First-principles data

Hf12GaC9Bi6 in P-31m / r2SCAN / ΔHf -0.78 eV per atom
rhombohedral Sr9Ir5O24 in #167 / r2SCAN / incompressibility 85 GPa
VSbI2 in P-3m1 / r2SCAN+rVV10 / ΔHf -0.61 eV per atom
monoclinic Cs2MgSnS4 in #5 / r2SCAN+rVV10 / elastic shear modulus 8 GPa / Young's modulus (Y) 20 GPa
Ba2Nb2O5N in Pmma / r2SCAN / elastic shear modulus 109 GPa / Young's modulus (Y) 274 GPa
rhombohedral SnGe2Si in #160 / r2SCAN / ΔHf 0.08 eV per atom
orthorhombic K2AlAsS in #55 / HSE06+D3 / ΔHf -1.03 eV per atom
CsInO2 in I-42d / r2SCAN / elastic shear modulus 18 GPa / Young's modulus (Y) 48 GPa
cubic SiC4H12 in #217 / r2SCAN / net spin moment 0.00 μB per atom
rhombohedral Be3AlN3 in #160, (10-17) slab / r2SCAN / E_surf 1.69 J m⁻²
TaW2Mo in Fm-3m / r2SCAN / volumetric mass density 16.47 g/cm³ / signed distance to the hull of all other phases (positive above) 53 meV per atom / cohesive energy per atom 7.45 eV per atom / DOS(EF) 0.42 per eV per atom
monoclinic SrHg4TeS4 in #5 / HSE06 / calculated min. direct gap 1.42 eV / calculated Eg (with SOC) 1.35 eV
La3RuSbSiO2Br in P4/nmm / r2SCAN / V/N 21.9 Å³/atom
Zn14AuInS16 in I-42m, (110) surface / r2SCAN (remark: perhaps lowered by a distortion) / E_surf 0.78 J m⁻²
rhombohedral Bi3Zn2Ta3O14 in #166 / HSE06 / net spin moment 0.00 μB per atom
monoclinic CaAg2SnO4 in #15 / HSE06 / calculated min. direct gap 2.46 eV